| crystal | symmetry | system | theory | remark | result | measured |
|---|---|---|---|---|---|---|
| CeAs | Fm-3m | - | r2SCAN | - | shear elastic modulus 46 GPa; tensile modulus 110 GPa | - |
| Ti3W2MoB4 | Amm2, #38 | - | the Boltzmann equation for a metal (r2SCAN, scaled by Ziman's formula, with PBEsol's spin-orbit correction) | - | r2SCAN Ziman electron-phonon resistivity at 77 K, SOC-corrected where applicable 1.04 micro-ohm cm | - |
| ZnAl2GeN4 | I-42m, #121 | - | full matrix elements in PBEsol, on HSE06's bands | - | μe from full e–ph matrix elements 920 cm² V⁻¹ s⁻¹; μh from full matrix elements 52 cm² V⁻¹ s⁻¹ | - |
| In5SnSb3Te | P1, #1 | - | r2SCAN | - | thermal-conductivity-weighted median phonon mean free path at room temperature from r2SCAN BTE calculations 155.8 nm; 4-phonon to total scattering rate ratio for heat-carrying modes (phonon BTE, r2SCAN, 300 K) 16.4 %; lattice thermal conductivity enhancement on isotopic purification at room temperature (r2SCAN) 0.52 % | - |
| NaBC | P63/mmc, #194 | - | r2SCAN | - | λ (r2SCAN, 0.05 holes/atom) 1.234; logarithmic average frequency of the Eliashberg function α²F(ω) from r2SCAN with 0.05 doped holes per atom 56.1 meV; r2SCAN-based critical temperature for superconductivity in anisotropic theory under p-type doping of 0.05 holes per atom 105.2 K; superconducting Tc at 0.05 holes/atom (r2SCAN) 64.8 K | - |
| GdYV2O8 | I-4m2, #119 | - | Boltzmann equation in r2SCAN+U | without scattering by spins | κL,max/κL,min at room temperature from the r²SCAN+U phonon BTE 1.20; lowest directional κL at room temperature (r2SCAN+U, phonon BTE) 7.28 W m⁻¹ K⁻¹; orientation-averaged phonon thermal conductivity at room temperature from r²SCAN+U Boltzmann transport calculations 7.77 W m⁻¹ K⁻¹; mean phonon thermal conductivity κph at room temperature and 20 nm grain size calculated using r2SCAN with a Hubbard U correction 3.39 W m⁻¹ K⁻¹ | - |
| Ba2ZnGe2O7 | P-421m, #113 | - | r2SCAN | - | shear elastic modulus 36 GPa; tensile modulus 94 GPa | - |
| PbHfS3 | Pnma | - | HSE06+D3 | - | calculated band-gap energy 1.80 eV | - |
| Ca3Sn5 | Cmcm, #63 | - | r2SCAN | - | bulk modulus B0 40 GPa | - |
| LuGaO3 | P63cm, #185 | - | r2SCAN+rVV10 | - | shear elastic modulus 87 GPa; tensile modulus 227 GPa | - |
| L12 Fe3Ni | - | (111)-oriented surface | r2SCAN | - | surface energy γ 2.31 J/m2 | - |
| SnTaS2 | P63/mmc, #194 | - | r2SCAN, with independent particles | - | optical constant k of the film at 248 nm 1.59; film refractive index at 248 nm 2.72 | - |
| Sr2Pd3Bi5 | Cmc21, #36 | (131)-oriented surface | r2SCAN+rVV10 | - | surface energy γ 0.72 J/m2 | - |
| Zr2Co2Pb | Cmmm | - | G0W0 from r2SCAN | - | τe at 2 eV (G₀W₀) 6.5 fs; G0W0 electron inelastic mean free path at 2 eV 1.37 nm; G0W0 electron inelastic mean free path at 5 eV 0.7 nm; G0W0 hole lifetime at 2 eV 4.9 fs; hole λ_inel (2 eV, G₀W₀) 0.7 nm | - |
| RbLiZnS2 | I-4m2, #119 | - | DD-r2SCANH with spin-orbit coupling | - | calculated band-gap energy 4.74 eV | - |
| Ag2O3 | Fdd2, #43 | temperature: 300 | Boltzmann equation in PET-MAD, on a structure that the potential relaxed and DFT didn't | - | average κL at room temperature (MLIP, BTE) 18.55 W m⁻¹ K⁻¹; lattice thermal conductivity along the most conductive direction at room temperature from the Boltzmann transport equation with a machine-learned potential 23.28 W m⁻¹ K⁻¹; smallest eigenvalue of κ_lat (ML potential, phonon BTE, T = 300 K) 12.71 W m⁻¹ K⁻¹; ratio of largest to smallest principal lattice thermal conductivity at room temperature from the phonon Boltzmann equation with a machine-learnt potential 1.83; isotopically pure mean κL at room temperature (MLIP, BTE) 18.83 W m⁻¹ K⁻¹; phonon ⟨Γ/ω⟩ at room temperature (MLIP, BTE) 0.59 % | - |
| CaLaCrVO6 | Pc, #7 | - | harmonic phonons in HSE06 (with PBEsol+U's Born charges) | - | mean phonon wavenumber at the HSE06 level 350 1/cm; HSE06 zero-point energy 65.2 meV atom⁻¹; wavenumber of the softest cell-doubling phonon with the HSE06 hybrid functional (negative when imaginary) 78 1/cm; HSE06 maximum phonon frequency ω_max 789 1/cm; rms vibrational amplitude of vanadium along a single axis at 0 K with the HSE06 hybrid functional 0.0359 Å; average force constant of vanadium (HSE06) 367 N/m | - |
| BaPd | Cmcm, #63 | - | r2SCAN, for the best-conducting or the mean polarisation | above a zero of ε1 at 0.30 eV that is too damped to count | lowest plasmon excitation energy (polarization-averaged or polarized along the best-conducting direction) 5.87 eV | - |
| Sc3AgGa2 | P-3m1 | - | r2SCAN | - | average volume per atom 19.2 Å³/atom | - |
| ScGa(BO3)2 | R-3, #148 | - | HSE06 | - | largest eigenvalue of the κl tensor at room temperature (HSE06 + BTE) 14.53 W m⁻¹ K⁻¹ | - |
| Gd2Sn2O7 | Fd-3m | (331) surface | r2SCAN | may be polar | surface energy γ 1.55 J/m2 | - |
| HoB6 | Pm-3m, #221 | - | r2SCAN | - | average volume per atom 9.7 Å³/atom | - |
| Th2N2S | P-3m1, #164 | - | r2SCAN+rVV10 | - | mass density 9.04 g/cm^3; energy above the lowest-energy combination of other phases -284 meV atom⁻¹; cohesion energy 7.39 eV/atom | density 9.04 g/cm³ (Ce2O2S type, X-ray density, X-ray diffraction) |
| Sr3Fe3TaSi2O14 | P321 | - | HSE06, on the structure from r2SCAN+U | - | clamped-ion dielectric permittivity ε(∞) 3.49 | - |